First-principles data

a free-standing (-111) film of 6 cation layers cut from monoclinic (P21/c) HfO2, with 2 H2O taken up on each face, doped with 2 Al for Hf and 1 O vacancy per 44 Å² cell, dopants in the middle layers
functional: PBEsol on r2SCAN+rVV10 geometries
remark: not checked against measurements
Al solution energy referenced to α-Al2O3 and m-HfO₂: 1.431 eV per Al

the reactant complex of the gas-phase oxidative addition Rh(Me-amd)(CO)2 + SiH2Cl2 → Rh(Me-amd)(SiH2Cl)Cl(CO)2, singlet; Me-amd: N,N'-dimethylacetamidinate
functional: PBE0-D3(BJ)//ωB97X-D3(BJ)
remark: not checked against measurements
enthalpy at 298 K with respect to the infinitely separated reactants: -27.0 kJ/mol

non-crystalline GeO₂, one H2O molecule, diffusion bottleneck in a single cell, its center 2.72 Å from the closest atom of the guest-free glass, closest contact d(H–O) = 1.99 Å
functional: r2SCAN+rVV10
remark: not checked against measurements; a learned potential made the glass; what the saddle joins is unconfirmed; one of the path's saddles is unconfirmed, so the barrier may be too low; a lower path may be missing
energy barrier for permeation from the gas phase to the highest saddle point on the most favourable path through the glass: -0.28 eV
bottleneck energy of the easiest diffusion path through the glass, relative to the most stable site: 0.73 eV
zero-point contribution to the permeation barrier: 0.06 eV

the reaction Rh(CH2CHCHCH2)(Cp)* → Rh(CH2CHCHCH)(Cp)* + H* on Rh(111)
functional: harmonic transition-state theory on optB88-vdW//rev-vdW-DF2
remark: the same calculation in rev-vdW-DF2 missed its lab check on barriers; an adsorbate's ring lies on the surface, and has nearly left its metal; DFT didn't follow the whole path
log₁₀ of the forward rate constant kf (s⁻¹) at 200 °C: 6.3
log₁₀ of the forward rate constant kf (s⁻¹) at 300 °C: 7.4
log₁₀ of the forward rate constant kf (s⁻¹) at 400 °C: 8.1

a-InGaZnO (In:Ga:Zn = 1:3:2), Ga atom (bonded to 4 O; 3.27 Å from the defect) at an O vacancy with one H 2.2 Å away (charge -1; as H on metal; the missing O was bonded to 3 Ga; the metals nearest to the vacant site are Ga at 1.6 Å, Ga at 1.6 Å, Ga at 2.5 Å, Ga at 3.2 Å and Ga at 3.3 Å)
functional: LAK on r2SCAN geometries
remark: such values missed their lab check; a learned potential made the glass; metals trap two of the electrons, and in HSE06 such forms are almost never as stable as charge +1
quadrupole interaction constant C_Q of the ⁷¹Ga nucleus: 22.4 MHz

monoclinic ZrO₂(001) hydroxylated to 7.5 bridging OH/nm², reaction O-H* + ZnEt2 → O-ZnEt* + C2H6 (first ligand exchange), 1.07 nm² supercell
functional: HSE06-D3(BJ)//r2SCAN+rVV10
computed thin-slab band gap including surface states before the reaction: 5.52 eV
vacuum-aligned highest occupied eigenvalue of the initial slab: -7.86 eV
E_LUMO of the slab vs. vacuum (before the step): -2.34 eV
computed thin-slab band gap with surface states for the activated complex: 3.86 eV
computed HOMO–LUMO gap of the thin slab after reaction (including surface states, any gaseous by-product removed): 4.03 eV
position of the slab's highest filled level on the vacuum scale following the reaction and release of any volatile product: -6.49 eV

clean In₂O₃(111), bixbyite (D5_3) structure, reaction InCl3(PMe3)* + PMe3(g) → InCl3(PMe3)2* at a top In atom (originally bonded to 5 O), 1.78 nm² surface cell
functional: rev-vdW-DF2//r2SCAN+rVV10
remark: not checked against measurements; a state may be metastable
reaction energy of the ligand's uptake: -0.76 eV

clean AlAs(001)-c(4×4)β, reaction Sb2(g) → Sb2* (adsorption of a growth species), 1.28 nm² supercell
functional: r2SCAN+rVV10
remark: a bond of the slab itself opens; includes a rearrangement of the surface
shortest bond from the adsorbed Sb to the surface's As: 2.63 Å

one NH3 molecule on free-standing monolayer 1H-MoS2 with a hole of one ring (three Mo and three S columns), chemisorbed
functional: r2SCAN+rVV10
remark: one such state, which may not be the lowest
centre-of-mass height above the mid-plane of the sheet: 0.55 Å
lateral dist. from CoM to defect center: 1.47 Å
angle between the line from the molecule's N to the mean of its H and the normal that points away from the sheet: 80 degrees
net charge of the molecule from Bader analysis: 0.09 e
shortest interatomic distance between the molecule's nitrogen and the sheet's molybdenum: 2.20 Å
longest N-H bond length in the molecule: 1.028 Å

bromine adatom on Si-terminated WSi₂(112) (tetragonal) bearing 6.4 preadsorbed bromine atoms per square nanometre, surface cell area 1.24 nm²
functional: optB88-vdW//rev-vdW-DF2
remark: the same calculation in rev-vdW-DF2 missed its lab check on clean surfaces; the surface itself rearranges; the layer rearranges into a higher form than its reference, and a lower one may exist; the layer has a lower arrangement that the search missed
Ead (negative = bound): -2.70 eV
weakening of adsorption relative to the clean surface (positive if weaker): 0.58 eV

clean AlN(101̄0) surface, ordered monolayer of the phosphonic acid C11H25O3P (R-PO(OH)2 → RPO3H* + H*, R = undecyl, H* on a surface anion)
functional: rev-vdW-DF2
remark: not checked against measurements; a small difference, which magnifies errors; at one density or more, protons moved, so the layer isn't quite the equation's product
differential reaction energy per molecule from 2.59 to 3.24 molecules/nm² (negative = favorable): -8.0 eV

Ge(110), with one F on each top Ge atom, etch step (*Ge)(*GeF)2GeF + HF(g) → (*GeF)2GeF2 + *GeH (HF breaking the Ge-Ge back bond), 1.36 nm² cell
functional: r2SCAN+rVV10
remark: so low a frequency is only rough
ν_imag(TS) (lower bound): 64 1/cm